Calculated properties

compound	space group	system	functional	result	lab value
CaSnTeSe	P4/mmm	(210) surface	r2SCAN+rVV10	surface formation energy 0.44 J/m^2	-
Fe$_{5}$Sb$_{2}$Te$_{2}$	#84	-	DFT-r2SCAN	crystallographic density D$_{x}$ 7.36 g/cm^3; energy relative to the most stable decomposition products 74 meV per atom; cohesive energy E$_{c}$ 3.65 eV/atom; N(E$_{F}$) 0.48 per eV per atom	-
HfGeO$_{4}$	#5	-	HSEsol	enthalpy of formation -2.75 eV/atom	-
enargite-type Cu$_{3}$PS$_{4}$	-	-	DFT-r2SCAN	computed electronic band gap 1.39 eV	-
In$_{7}$BAs$_{8}$S$_{32}$	#81	-	r2SCAN+rVV10	volume 24.7 Å³/atom	-
ZnGeI$_{4}$	#63	-	DFT-r2SCAN	crystallographic density D$_{x}$ 4.85 g/cm^3; energy relative to the most stable decomposition products 64 meV per atom; cohesive energy E$_{c}$ 2.17 eV/atom	-
PbHg$_{10}$Ge$_{4}$Te$_{20}$	#82	-	r2SCAN+rVV10	incompressibility 32 GPa	-
Nb2OsAl3	P63/mmc	-	DFT (LDA)	enthalpy of formation -0.42 eV/atom	-
Sc$_{4}$Ge$_{5}$Cl	#63	-	r2SCAN+rVV10	magnetic moment per atom 0.00 μ_B/atom	-
Ti$_{5}$N$_{6}$	#63	-	DFT-r2SCAN	magnetic moment per atom 0.00 μ_B/atom	-
SiS$_{2}$	#43	-	DD-r2SCANH	computed electronic band gap 4.99 eV	-
Cs$_{2}$SrTaO$_{3}$F$_{3}$	#160	-	DFT-r2SCAN	volume 18.1 Å³/atom	-
C	#227	-	DFT-HSE06	enthalpy of formation 0.06 eV/atom	formation enthalpy = 1.9 kJ/mol (diamond)
TlInSe$_{2}$(112)	#122	-	r2SCAN+rVV10	surface formation energy 0.46 J/m^2	-
Na$_{3}$V(SO$_{4}$)$_{3}$	#161	-	DFT-HSE06	computed lowest direct bandgap 3.38 eV	-
NiRhCu$_{2}$ZnAl$_{3}$	#160	-	DFT-r2SCAN	volume 12.6 Å³/atom	-
Ti$_{3}$Os$_{5}$Ge$_{2}$(101)	#87	-	DFT-r2SCAN	surface formation energy 2.81 J/m^2	-
Ga$_{2}$SbS$_{2}$	#147	-	r2SCAN+D4	enthalpy of formation -0.60 eV/atom	-
Pt$_{3}$B	#182	-	DFT-r2SCAN	incompressibility 249 GPa	-
Al$_{7}$O$_{9}$N	#12	-	SCAN	magnetic moment per atom 0.00 μ_B/atom	-
ordered CsSn$_{0.5}$Ge$_{0.5}$Br$_{3}$	#146	-	r2SCAN+rVV10	volume 36.2 Å³/atom	-
SiSBr$_{2}$(100)	#15	-	DFT-r2SCAN	surface formation energy 0.02 J/m^2	-
Li2Cu2Mg2PH4Cl9	P1	-	DFT-HSE06	computed lowest direct bandgap 4.30 eV	-
HgZn2Be2S5	P2/c	-	r2SCAN+rVV10	magnetic moment per atom 0.00 μ_B/atom	-
CaYSc$_{2}$Si$_{2}$S$_{2}$	#59	-	DFT-r2SCAN	volume 20.0 Å³/atom	-
Co3Ni2Pd	C2/m	-	DFT-r2SCAN	volume 11.4 Å³/atom	-
LaIr$_{3}$B	#187	-	DFT-PBEsol	magnetic moment per atom 0.00 μ_B/atom	-
NaYTe$_{2}$(10$\bar{1}$4)	#166	-	r2SCAN+rVV10	ionization potential (IP) 5.09 eV	-
calcium silicofluoride	R-3	-	DFT-HSE06	computed lowest direct bandgap 10.19 eV	-
CaTe	P63/mmc	(11-24) surface	r2SCAN+rVV10	ionization potential (IP) 4.71 eV	-
Ca3Sc8ThO16	P21	neutral O vacancy	DFT-r2SCAN	ΔM$_{tot}$ per vacancy 1.03 Bohr magnetons	-
RuIrSiP	P21/c	(001) surface	DFT-r2SCAN	surface formation energy 1.85 J/m^2	-